Within r²SCAN, monoclinic Gd3RbTl2S6 (gadolinium rubidium thallium sulfide) (C2/m, no. 12) is found to have a VRH Poisson's ratio of 0.255, a longitudinal sound velocity vl (polycrystalline) of 3.772 km/s, an isotropic aggregate VS of 2.164 km/s and a Debye temperature from elastic constants of 238.0 K.

Within evGW0@r2SCAN, triclinic SrB2SiS6 (P1, no. 1) is found to have a calculated smallest valence-to-conduction band gap at the same k-point of 4.433 eV.

Within rev-vdW-DF2, orthorhombic Hf2N (hafnium nitride) (Pnnm, no. 58) is found to have a density of states N(E) averaged over approximately EF ± 0.2 eV of 0.435 states/eV per atom.

Within MGGAC, Mg3Zn2O5 (C2/m) is found to have a calculated smallest valence-to-conduction band gap at the same k-point of 3.915 eV.